Within MACE-MPA-0 (machine-learned potential), VNb2CN2 (space group No. 187) is found to have an elastic constant C44 of 68.72 GPa, a Voigt-Reuss-Hill Poisson ratio ν_VRH of 0.338, a polycrystalline longitudinal elastic wave velocity vl of 7.608 km/s, a transverse wave speed cT in a polycrystalline solid of 3.767 km/s and a θD from the mean sound velocity of 575.9 K.
Within DFT (PBE), CoPt2Ni (space group No. 65) (biaxial ε∥ = +1%, (010) plane) is found to have a density of electronic states g(E) within roughly 0.2 eV on either side of the Fermi level of 1.295 states/eV per atom, a ⟨vF⟩ of 2.884 10⁵ m/s, a spin polarization near EF of -66.41 %, a maximum atom-resolved spin moment of 1.966 Bohr magnetons, an E(ε) − E(0) of 2.180 meV per atom and an average in-plane stress (tensile positive) of 2.403 GPa.